Calculated properties

[DFT-PBEsol] Ni4BP (P4/mmm): density of states within about 0.2 eV of the Fermi level = 0.484 states/eV per atom, shear modulus (Hill average) = 72.18 GPa, Young's modulus (Hill average) = 195.8 GPa, elastic constant C11 = 308.6 GPa, elastic constant C12 = 188.7 GPa, elastic constant C13 = 186.9 GPa
[DFT-r2SCAN] BaRuGa3 (I4mm, #107): density of states within about 0.2 eV of the Fermi level = 0.526 states/eV per atom, Drude plasma energy (mean over directions) = 2.943 eV, Drude plasma energy (in the basal plane) = 2.910 eV, Drude plasma energy (along c) = 3.009 eV, resistivity times mean free path, ρλ (mean over directions) = 25.08 10⁻¹⁶ Ω m², resistivity times mean free path, ρλ (in the basal plane) = 22.69 10⁻¹⁶ Ω m²
[r²SCAN+SOC] Ca4Cu3AuGa2 (Cm), +2% biaxial strain in the (001) plane, other dimensions held: density of states within about 0.2 eV of the Fermi level = 0.465 states/eV per atom, energy relative to the unstrained cell = 6.914 meV/atom, mean in-plane stress, positive in tension = 2.480 GPa
[DFT-PBEsol] Mo3TiC2Sn2 (P3m1, #156), keeping the Nb3TiC2Sn2 lattice (remark: doubtful: the average over energy may be far from the value at the Fermi level itself, and can even change the other way): density of states within about 0.2 eV of the Fermi level = 0.594 states/eV per atom
[optB88-vdW] TiSb2 (I4/mmm, #139): density of states within about 0.2 eV of the Fermi level = 0.694 states/eV per atom, mean Fermi velocity = 4.880 10⁵ m/s, Drude plasma energy (mean over directions) = 5.168 eV, Drude plasma energy (in the basal plane) = 5.264 eV, Drude plasma energy (along c) = 4.970 eV, resistivity times mean free path, ρλ (mean over directions) = 11.52 10⁻¹⁶ Ω m²
[SCAN] Sb2Al3P5 (I-4m2, #119), at 3 GPa: density of states within about 0.2 eV of the Fermi level = 0.145 states/eV per atom
[DFT-PBEsol] CdNi2AuN (P4/mmm, #123): density of states within about 0.2 eV of the Fermi level = 0.766 states/eV per atom, shear modulus (Hill average) = 35.73 GPa, Young's modulus (Hill average) = 99.87 GPa, elastic constant C11 = 276.2 GPa, elastic constant C12 = 208.8 GPa, elastic constant C13 = 108.2 GPa
[HSEsol] A15 V3Ge (Pm-3n): density of states within about 0.2 eV of the Fermi level = 1.039 states/eV per atom
[DFT (LDA)] CdSn3Se4 (P4/mmm, #123), shear strain of +3% between the [100] and [001] directions: density of states within about 0.2 eV of the Fermi level = 0.119 states/eV per atom
[r²SCAN-L] SbSO (I4/mmm): density of states within about 0.2 eV of the Fermi level = 0.078 states/eV per atom
[rSCAN] Ti3InGa2 (P4/mmm, #123): density of states within about 0.2 eV of the Fermi level = 0.635 states/eV per atom
[SG4] Ag2PdSn (Amm2, #38): density of states within about 0.2 eV of the Fermi level = 0.392 states/eV per atom, mean Fermi velocity = 7.775 10⁵ m/s
[PBEsol+U] YScSi (I4/mmm, #139): density of states within about 0.2 eV of the Fermi level = 1.300 states/eV per atom
[DFT-r2SCAN] Pd2AuAl (P4/mmm, #123): density of states within about 0.2 eV of the Fermi level = 0.301 states/eV per atom, mean Fermi velocity = 8.669 10⁵ m/s, Drude plasma energy (mean over directions) = 6.691 eV, Drude plasma energy (in the basal plane) = 6.294 eV, Drude plasma energy (along c) = 7.422 eV, resistivity times mean free path, ρλ (mean over directions) = 10.90 10⁻¹⁶ Ω m²
[AM05] La2B3C (Imm2): density of states within about 0.2 eV of the Fermi level = 0.376 states/eV per atom
[DFT-PBEsol] YZn (Cmcm, #63), keeping the YAl lattice: density of states within about 0.2 eV of the Fermi level = 1.209 states/eV per atom, mean Fermi velocity = 2.467 10⁵ m/s